DFT results

According to DFT-r2SCAN, orthorhombic GeNi₂ has a theoretical density of 9.10 g/cc, a cohesive energy of 4.65 eV/atom and a density of states at the Fermi level of 0.507 per eV per atom.

According to DFT-r2SCAN, Cu₂GeS₄Ti (Cm, #8) has a theoretical density of 4.49 g/cc, a signed distance to the hull of all other phases (positive above) of 86 meV atom⁻¹ and a density of states at the Fermi level of 0.13 per eV per atom.

According to DFT-r2SCAN, Al₂₇Mn₁₀Pb₅Ti₅ (P4mm, #99) has a theoretical density of 5.42 g/cc, a signed distance to the hull of all other phases (positive above) of 31 meV atom⁻¹, a cohesive energy of 3.85 eV/atom and a density of states at the Fermi level of 0.39 per eV per atom.

According to r²SCAN+rVV10, Tl3CdCl5 (I4/mcm) has a theoretical density of 5.93 g/cc, a signed distance to the hull of all other phases (positive above) of 38 meV atom⁻¹ and a cohesive energy of 2.93 eV/atom.

According to r²SCAN+rVV10, Ta9P (P4/nmm) has a theoretical density of 15.80 g/cc, a signed distance to the hull of all other phases (positive above) of 105 meV atom⁻¹, a cohesive energy of 8.03 eV/atom and a density of states at the Fermi level of 1.02 per eV per atom.

According to r²SCAN+rVV10, rhombohedral AlLaO₃ (R3̄c, #167) has a theoretical density of 6.57 g/cc, a signed distance to the hull of all other phases (positive above) of -102 meV atom⁻¹ and a cohesive energy of 6.99 eV/atom. Experiment gives it a density of 6.51 g/cm³ (pseudocubic perovskite, single crystal, 298 K).

According to r²SCAN+rVV10, CsScO2 (P63/mmc) has a theoretical density of 5.47 g/cc and a cohesive energy of 5.56 eV/atom.

At the r²SCAN+rVV10 level, Ac2RuAl (Pmmn) shows a theoretical density of 8.36 g/cc, a signed distance to the hull of all other phases (positive above) of 96 meV atom⁻¹, a cohesive energy of 4.80 eV/atom and a density of states at the Fermi level of 0.77 per eV per atom.

At the DFT-PBE level, CuGaPt₂ (Fm3̄m, #225) shows a theoretical density of 15.12 g/cc, a signed distance to the hull of all other phases (positive above) of 56 meV atom⁻¹, a cohesive energy of 4.72 eV/atom and a density of states at the Fermi level of 0.49 per eV per atom.

At the DFT-r2SCAN level, Ir3GaB2 (I-4m2) shows a theoretical density of 15.58 g/cc, a signed distance to the hull of all other phases (positive above) of 87 meV atom⁻¹, a cohesive energy of 6.31 eV/atom and a density of states at the Fermi level of 0.26 per eV per atom.

According to DFT-r2SCAN, F₇PbTa (P1̄, #2) has a theoretical density of 6.75 g/cc, a signed distance to the hull of all other phases (positive above) of 16 meV atom⁻¹ and a cohesive energy of 5.11 eV/atom.

At the r²SCAN+rVV10 level, AgLiO₂ (C2/m, #12) shows a theoretical density of 5.75 g/cc, a signed distance to the hull of all other phases (positive above) of 27 meV atom⁻¹ and a cohesive energy of 3.51 eV/atom.

According to DFT-PBEsol, Al₆Ca (P4₂/mnm, #136) has a theoretical density of 2.49 g/cc and a density of states at the Fermi level of 0.32 per eV per atom.

According to r²SCAN+rVV10, LiRu2Al3 (P4/mmm) has a theoretical density of 5.86 g/cc, a cohesive energy of 4.94 eV/atom and a density of states at the Fermi level of 0.24 per eV per atom.

At the DFT-PBE level, PbS₂Ta (P6̄m2, #187) shows a theoretical density of 8.42 g/cc, a signed distance to the hull of all other phases (positive above) of 5 meV atom⁻¹, a cohesive energy of 5.18 eV/atom and a density of states at the Fermi level of 0.36 per eV per atom.

According to DFT-r2SCAN, SrNiSi (Pnma) has a theoretical density of 4.39 g/cc, a signed distance to the hull of all other phases (positive above) of 13 meV atom⁻¹, a cohesive energy of 4.24 eV/atom and a density of states at the Fermi level of 0.52 per eV per atom.

According to DFT-r2SCAN, Sc2MgZrAs4 (R3m) has a theoretical density of 5.06 g/cc, a signed distance to the hull of all other phases (positive above) of 40 meV atom⁻¹, a cohesive energy of 4.64 eV/atom and a density of states at the Fermi level of 0.19 per eV per atom.

At the r²SCAN+rVV10 level, paraelectric Al₂BaO₄ shows a theoretical density of 4.11 g/cc and a cohesive energy of 6.38 eV/atom. In experiments on Al2BaO4 (P63), the density is 3.99 g/cm³.

At the DFT-r2SCAN level, LiPbPd₂ (Fm3̄m, #225) shows a theoretical density of 10.66 g/cc, a cohesive energy of 3.58 eV/atom and a density of states at the Fermi level of 0.40 per eV per atom.

At the DFT-r2SCAN level, CoGe₃U (I4mm, #107) shows a theoretical density of 9.66 g/cc, a signed distance to the hull of all other phases (positive above) of 16 meV atom⁻¹, a cohesive energy of 4.68 eV/atom and a density of states at the Fermi level of 0.41 per eV per atom.

According to DFT-r2SCAN, CaLuPt2 (Fm-3m) has a theoretical density of 12.55 g/cc, a signed distance to the hull of all other phases (positive above) of 43 meV atom⁻¹, a cohesive energy of 5.58 eV/atom and a density of states at the Fermi level of 0.40 per eV per atom.

At the DFT-PBE level, In₂Pd₂Tl (P3̄m1, #164) shows a theoretical density of 9.92 g/cc, a signed distance to the hull of all other phases (positive above) of 80 meV atom⁻¹, a cohesive energy of 3.13 eV/atom and a density of states at the Fermi level of 0.31 per eV per atom.

According to DFT-r2SCAN, BaN₂V (P4/nmm, #129) has a theoretical density of 5.82 g/cc.

According to r²SCAN+D4, CdI (C2/m, #12) has a theoretical density of 5.44 g/cc and a signed distance to the hull of all other phases (positive above) of 108 meV atom⁻¹.